Mn2Ni3Zn (P-3m1) was studied in r2SCAN, where its formation energy from the elements equals -0.3 eV atom⁻¹. Within PET-MAD-S 1.6 (machine-learned potential), LaAg2Cd2 (I4/mmm) is found to have a formation energy from the elements of -0.2 eV atom⁻¹. Ba2Y2Ge2O (I4/mmm) was studied in rMS-RPBEl, where its formation energy from the elements equals -1.4 eV atom⁻¹. K3Cs3H4F2 (#5) was studied in BEEF-vdW (remark: doubtful: it includes the strain energy of another functional's geometry), where its formation energy from the elements equals -1.1 eV atom⁻¹. Within r2SCAN+D3(BJ), PtTaSSe3 (#156) is found to have a formation energy from the elements of -0.7 eV atom⁻¹. Within MACE-MPA-0 (machine-learned potential), PdTa4 (#87) is found to have a formation energy from the elements of -0.1 eV atom⁻¹. Within HSE06, NiMoNb2 (#225) (remark: doubtful: a missing or small moment may come from starting with too little spin, or none) is found to have a formation energy from the elements of 0.0 eV atom⁻¹. Within r2SCAN-L, Ru3Mn8Nb (#156) (remark: doubtful: it includes the strain energy of another functional's geometry) is found to have a formation energy from the elements of 0.0 eV atom⁻¹. Within PBEsol, K2CaBr4 (I4/mmm) is found to have a formation energy from the elements of -2.0 eV atom⁻¹. Cu2Pt6Ca3Ba (#160) was studied in MACE-MPA-0 (machine-learned potential), where its formation energy from the elements equals -0.8 eV atom⁻¹. PbCo5Ge (#123) was studied in PBEsol, where its formation energy from the elements equals 0.3 eV atom⁻¹. Within LDA, PtMo2Se6 (#12) (remark: doubtful: it includes the strain energy of another functional's geometry) is found to have a formation energy from the elements of -0.5 eV atom⁻¹.